diamond cubic Si, S–O defect pair (S_Si–O_i), charge +1, spin 1/2, about C1 symmetry, nucleus: Si with 4 Si at 2.35 to 2.36 Å, 3.66 Å from the atom with the most spin / PBEsol on HSE06 geometries (remark: the isotropic part lacks core polarization) / ²⁹Si isotropic hyperfine coupling constant -22.4 MHz / axial spin-dipolar term b of the ²⁹Si A-tensor (A∥ = a_iso + 2b) -1.82 MHz
4H-SiC, C–vacancy defect pair (C_Si–Va_Si), 4H polytype, charge -2, spin 1, on the hexagonal site of Si and the quasi-cubic site of Si, about C1 symmetry, nucleus: Si with 4 C at 1.87 to 1.91 Å, 1.89 Å from the atom with the most spin, mean of 2 alike / r²SCAN on HSE06 geometries (remark: the isotropic part lacks core polarization) / ²⁹Si isotropic hyperfine coupling constant 18.3 MHz / axial spin-dipolar term b of the ²⁹Si A-tensor (A∥ = a_iso + 2b) 0.46 MHz
beta-Si3N4, N-on-Si antisite (N_Si), charge 0, spin 1/2, about C1 symmetry, nucleus: Si with 4 N at 1.71 to 1.85 Å, 2.99 Å from the atom with the most spin / PBEsol on HSE06 geometries (remark: the isotropic part lacks core polarization) / ²⁹Si isotropic hyperfine coupling constant -16.5 MHz / axial spin-dipolar term b of the ²⁹Si A-tensor (A∥ = a_iso + 2b) -1.82 MHz
quartz (SiO2) in P3_221, B–C defect pair (B_Si–C_Si), charge 0, spin 1/2, about C1 symmetry, nucleus: Si with 4 O at 1.60 to 1.66 Å, 1.66 Å from the atom with the most spin / r²SCAN on HSE06 geometries (remark: the isotropic part lacks core polarization) / ²⁹Si isotropic hyperfine coupling constant 41.6 MHz / axial spin-dipolar term b of the ²⁹Si A-tensor (A∥ = a_iso + 2b) 0.75 MHz